First-principles data

With HSE06 ΔSCF on r²SCAN geometries, we obtain for an O atom (neighbours Ga at 1.82 Å (which has 4 O), Ga at 1.84 Å (4 O), Zn at 1.99 Å (4 O)) in amorphous Ga-Zn mixed oxide with a molar Ga-to-Zn ratio of 5:1 (no defects, quench #5) (remark: not checked against measurements; a learned potential made the glass) a ΔEB(O 1s) with respect to the pristine-film O average of 0.05 eV.
Calculations on an O atom (bonded to Mo; accepting an H bond from N; one of 2 alike) of intact adsorbed MoO2Cl2 on aminated m-HfO2(001) (3.8 μ-NH2 nm⁻², 3.8 μ-OH nm⁻²) (surface coverage 0.95 nm⁻²) with HSE06 ΔSCF on r²SCAN+rVV10 geometries (remark: not checked against measurements; the surface is metastable, as it has a lower form) yield an O 1s BE shift (reference: O attached to Mo in MoO2Cl2 vapor) of -3.09 eV.
Calculations on an O atom (bonded to 2 Si at 1.60 to 1.61 Å with an angle of 162°; 4.4 Å from the defect's centre; 1.8 Å into the amorphous SiO2 from the interface) at a Si dangling bond (backed by three Si, a centre of the Pb family) (charge +1; 1.5 Å into the Si from the interface) in a stack of SiO2 film on the Si(111) substrate in model 2 with HSE06 ΔSCF (remark: atoms' shifts narrowly missed their lab check; one small model of the interface) yield an O 1s chemical shift from the average binding energy in the bulk-like region of the amorphous SiO2 in the absence of the defect of -0.09 eV.
Calculations on an O atom (bonded to 1 Si at 1.60 Å and 1 Al at 1.72 Å with an angle of 123°; bonded to the added Al; 4.2 Å into the amorphous SiO2 from the electrode's outer plane) at Al on Si's site (3.0 Å into the amorphous SiO2 from the electrode's outer plane) in a stack of W(110)–amorphous SiO2–W(110) junction with O added at an areal density of 1.8 nm⁻² with PBEsol ΔSCF on r²SCAN geometries (remark: atoms' shifts narrowly missed their lab check; one small model of the interface; the stack has a lower, rebuilt form; includes a wider rearrangement of the stack; the shift's zero is unsure by a few tenths of an eV) yield an O 1s XPS chemical shift from the mean binding energy 3–5.5 Å from the metal electrode in defect-free amorphous SiO2 of -1.23 eV, an initial-state contribution to the O 1s core-level shift relative to the average line 3 to 5.5 Å from the metal in defect-free amorphous SiO2 of -1.13 eV and a core-hole screening contribution to the O 1s binding energy shift, referenced to the average over sites 3–5.5 Å from the metal in defect-free a-SiO2 of -0.10 eV.
With PBEsol ΔSCF on HSE06 geometries, we obtain for an O atom (bonded to 1 Ga at 1.89 Å, 1 Zn at 2.07 Å and 1 In at 2.07 Å; 2.8 Å from the defect's centre; 2.5 Å into the amorphous InGaZnO4 from the interface) at an O vacancy with added N (charge -1; at the interface) in a stack of amorphous SiO2/amorphous InGaZnO4 heterostructure (remark: atoms' shifts narrowly missed their lab check; one small model of the interface; includes a wider rearrangement of the stack) an O 1s chemical shift from the average binding energy in the bulk-like region of the amorphous InGaZnO4 in the absence of the defect of -0.65 eV, an O 1s binding energy shift due to initial-state effects, relative to the line averaged over the interior of the amorphous InGaZnO4 before the defect is introduced of -0.65 eV and a core-hole screening part of the oxygen 1s XPS peak shift from the mean position inside the defect-free amorphous InGaZnO4 layer of 0.00 eV.
With LAK ΔSCF on r²SCAN geometries, we obtain for an O atom (neighbours Ga at 1.91 Å (which has 4 O), Ga at 2.04 Å (5 O), In at 2.20 Å (6 O); 3.63 Å from the defect) at interstitial H (charge -1; as H on metal; nearest metals Ga at 1.7 Å, In at 2.1 Å, Ga at 2.5 Å, Ga at 3.1 Å and Ga at 3.4 Å) in amorphous In-Ga mixed oxide with a molar In-to-Ga ratio of 1:2 (remark: not checked against measurements; a learned potential made the glass; usually not the lowest form at this charge; without the cell's charged background, about 0.2 eV higher per unit of positive charge) a ΔEB(O 1s) with respect to the pristine-film O average of -0.85 eV.
Calculations on an O atom (bonded to 1 H at 0.97 Å and 2 Si at 1.74 to 1.87 Å; bonded to the added H; 1.0 Å into the amorphous SiO2 from the interface) at interstitial H (charge +1; 1.2 Å into the amorphous SiO2 from the interface) in a stack of SiO2/strained-Si0.75Ge0.25(110) (in-plane lattice constant of Si) with r²SCAN ΔSCF on HSE06 geometries (remark: atoms' shifts narrowly missed their lab check; one small model of the interface) yield an O 1s chemical shift from the average binding energy in the bulk-like region of the amorphous SiO2 in the absence of the defect of 2.26 eV.
With r²SCAN ΔSCF, we obtain for the complex formed by an Al atom occupying a Si lattice site and an interstitial H atom in hafnon (HfSiO4) (charge 0, atom: O with 1 Al at 1.71 Å and 2 Hf at 2.03 to 2.19 Å, 1.7 Å from the defect) (remark: such values missed their lab check) a change in oxygen 1s binding energy from its perfect-crystal value of -0.85 eV, an O 1s initial-state CLS vs. defect-free bulk of -0.74 eV and a final-state term of the O 1s CLS (referenced to the defect-free bulk) of -0.11 eV.
Calculations on an O atom (of a hydroxyl; neighbours Ga at 2.00 Å (which has 5 O), Ga at 2.14 Å (5 O), Zn at 2.15 Å (4 O); H at 0.976 Å; 0.98 Å from the defect) at interstitial H (charge -1; as a hydroxyl; nearest metals Ga at 2.5 Å, Zn at 2.6 Å, Ga at 2.7 Å, Zn at 2.7 Å and Zn at 2.9 Å) in amorphous Ga-Zn mixed oxide with a molar Ga-to-Zn ratio of 2:1 with LAK ΔSCF on r²SCAN geometries (remark: a learned potential made the glass; metals trap two of the electrons; includes a lasting rearrangement of the glass; without the cell's charged background, about 0.2 eV higher per unit of positive charge) yield a ΔEB(O 1s) with respect to the pristine-film O average of 0.57 eV.
Calculations on an O atom (neighbours Zn at 1.95 Å (which has 4 O), Zn at 1.97 Å (4 O), Zn at 1.97 Å (4 O), Zn at 2.05 Å (6 O); 3.33 Å from the defect) at interstitial H (charge -1; as H on metal; nearest metals Zn at 1.6 Å, Zn at 1.9 Å, In at 2.2 Å, Zn at 3.0 Å and Zn at 3.1 Å) in amorphous In-Zn mixed oxide with a molar In-to-Zn ratio of 1:3 with r²SCAN ΔSCF (remark: not checked against measurements; a learned potential made the glass; usually not the lowest form at this charge; without the cell's charged background, about 0.2 eV higher per unit of positive charge) yield a ΔEB(O 1s) with respect to the pristine-film O average of -0.40 eV.
Calculations on an O atom (bonded to 3 Al at 1.74 to 1.90 Å; 2.5 Å from the defect's centre; 5.1 Å into the amorphous Al2O3 from the interface) at an O vacancy (charge 0; 5.1 Å into the amorphous Al2O3 from the interface) in a stack of amorphous Al2O3 on amorphous InGaZnO4 with r²SCAN ΔSCF on HSE06 geometries (remark: atoms' shifts narrowly missed their lab check; one small model of the interface) yield an O 1s chemical shift from the average binding energy in the bulk-like region of the amorphous Al2O3 in the absence of the defect of -0.57 eV.
With PBEsol ΔSCF on HSE06 geometries, we obtain for an O atom (bonded to 1 Hf at 2.07 Å and 3 In at 2.15 to 2.41 Å; bonded to the added Hf; 2.4 Å into the bixbyite In2O3 from the interface) at Hf on In's site with added H (charge +2; 3.6 Å into the bixbyite In2O3 from the interface) in a stack of amorphous Al2O3 on the (001) surface of bixbyite In2O3 (remark: atoms' shifts narrowly missed their lab check; one small model of the interface) a core-level O 1s binding-energy shift (relative to the mean line inside the bixbyite In2O3 without the defect) of 0.83 eV, an initial-state part of the O 1s shift (relative to the mean line inside the bixbyite In2O3 without the defect) of 0.70 eV and a final-state (screening) part of the O 1s shift (relative to the mean line inside the bixbyite In2O3 without the defect) of 0.13 eV.